{"formula": "α-cristobalite SiO₂(101) surface with 4.9 single silanol groups per nm²", "case": "band of the Hf-O stretch of OH bonded to Hf (one mode per cell) at the reacting site before the step Hf-O-H* + Ti(OMe)4 → Hf-O-Ti(OMe)3* + MeOH (earlier: HfCl4 binds at O-H and loses Cl as HCl, then H2O replaces the grafted group's Cl with OH, releasing HCl (three times)), 1.6 nm² cell", "xc": "PBEsol", "remark": "not checked against measurements; less sure, as it couples to atoms that were held", "infrared intensity (per cell, field normal to the surface) [km/mol]": 71}
{"formula": "clean Si(001)-2×1", "case": "band of the symmetric Si-Cl stretch of Cl bonded to Si (one mode per cell) at the reacting site after the step SiH2Cl2(g) → SiHCl2* + H* (at the two atoms of one dimer (bare Si and bare C)), 2.4 nm² cell", "xc": "r²SCAN+rVV10", "remark": "not checked against measurements; the product may have lower forms", "infrared intensity (per cell, field normal to the surface) [km/mol]": 16}
{"formula": "adsorbate-free β-Si₃N₄(0001) surface", "case": "band of the rock of CH3 bonded to C (mixed with the rock of CH2 bonded to C and N; the 3rd highest in wavenumber of 3 such; one mode per cell) at the reacting site after the step Hf(NEtMe)4 → Hf(NEtMe)3* + NEtMe*, 1.5 nm² cell", "xc": "rev-vdW-DF2", "remark": "not checked against measurements; the product may have lower forms", "infrared intensity (per cell, field normal to the surface) [km/mol]": 0.0}
{"formula": "InGaZnO₄ (amorphous, surface OH: 6.9 nm⁻²)", "case": "band of the Ga-O stretch of OH bonded to Ga (mixed with the bend of OH bonded to two Zn; the lower in wavenumber of 2 such; 2 modes per cell) at the reacting site before the step O-H* + AlMe3 → O-AlMe2* + CH4, 1.2 nm² cell", "xc": "PBEsol", "remark": "not checked against measurements; one small patch, and a learned potential made the glass", "infrared intensity (per cell, field normal to the surface) [km/mol]": 31}
{"formula": "aminated monoclinic HfO₂(001) with 3.8 bridging NH₂ and 3.8 bridging OH per nm²", "case": "band of the antisymmetric N-H stretch of weakly hydrogen-bonded NH2 bonded to two Hf (one mode per cell) at the reacting site after the step N-H* + MoO2Cl2 → N-MoO2Cl* + HCl, 1.1 nm² cell", "xc": "r²SCAN+rVV10", "remark": "not checked against measurements; the product may have lower forms", "infrared intensity (per cell, field normal to the surface) [km/mol]": 0.2}
{"formula": "Ge(100)-(2×1), with one H on each dimer atom", "case": "band of the rock of CH3 bonded to Si (the 3rd highest in wavenumber of 3 such; one mode per cell) at the reacting site after the step Ge-H* + SiMe3(NMe2) → Ge-SiMe3* + HNMe2, 1.3 nm² cell", "xc": "PBEsol", "remark": "not checked against measurements; the product may have lower forms; rough, from few k-points", "infrared intensity (per cell, summed over both in-plane directions) [km/mol]": 0.3}